Q: What does HSE06 on r²SCAN geometries give for the Si PKA in SiC (space group P6₃mc, No. 186) (4H phase, one MD run in a 192-atom cell at 0 K, primary knock-on atom at one of the nonequivalent lattice sites with 4 carbon neighbours, launched with 24.8 eV roughly 3° from [101̄0] and 17° from head-on with a bonded atom, its line of flight missing the carbon atom 1.8 Å ahead by 0.5 Å) (remark: not checked against measurements)?
A: The E_stored (relaxed defect configuration) is 6.32 eV.

Q: What does r²SCAN molecular dynamics give for a recoiling Si atom in Si3N4 (β-Si3N4 structure, bonded to 4 N, 182-atom cell at 0 K, kicked about 3° off [10-10], 51° from pointing at a bonded neighbour, on a line that passes 1.1 Å from the Si atom 2.8 Å ahead) (remark: not checked against measurements)?
A: The stored defect energy after relaxation (35.7 eV PKA) is 13.80 eV.

Q: What does RPBE on r²SCAN geometries give for the Si PKA in ordered Si₀.₅Ge₀.₅ (space group F4̄3m, No. 216) (E_PKA = 20.6 eV, one run, T = 0 K, 144 atoms, CN = 4 (Ge), initial velocity ≈3° off [110] and 38° off the PKA→bonded neighbor vector, impact parameter b = 0.2 Å to Si 3.9 Å ahead) (remark: not checked against measurements)?
A: The E_stored (relaxed defect configuration) is 5.48 eV.

Q: What does r²SCAN give for a recoiling O atom in Al2O3 (corundum structure, bonded to 4 Al, 190-atom cell at 0 K, kicked along [-0.57 1 -0.43 -0.25], 48° from pointing at a bonded neighbour, on a line that passes 1.1 Å from the O atom 4.5 Å ahead, one trajectory after a recoil of 32.6 eV) (remark: not checked against measurements)?
A: The E_stored (relaxed defect configuration) is 11.27 eV.

Q: What does r²SCAN molecular dynamics give for a recoiling N atom in AlN (space group P63mc) (wurtzite structure, bonded to 4 Al, 192-atom cell at 0 K, kicked about 3° off [000-1], 3° from pointing at a bonded neighbour, on a line that passes 0.1 Å from the Al atom 1.9 Å ahead) (remark: not checked against measurements)?
A: The stored defect energy after relaxation (117 eV PKA) is 11.99 eV and the stored defect energy after relaxation (128 eV PKA) is 20.44 eV.